First-principles data

Crystal	System	Theory	Remark	Integrated s spin density within the atom's PAW sphere [electrons]	p component of the local spin magnetization in the PAW sphere [electrons]	d contribution to the atomic spin moment inside the PAW sphere [electrons]
amorphous InGaZnO4	In atom (neighbours O at 2.16, 2.17, 2.18, 2.19, 2.21 and 2.21 Å; nearest metal Ga at 2.96 Å; 3.85 Å from the defect) at interstitial H (charge 0; as H on metal; nearest metals Zn at 1.8 Å, Zn at 2.3 Å, In at 3.2 Å, Ga at 3.2 Å and In at 3.3 Å)	LAK on r2SCAN geometries	a learned potential made the glass; the structure isn't a minimum in HSE06; this form is never the stable one in HSE06	-0.001	-0.001	0.000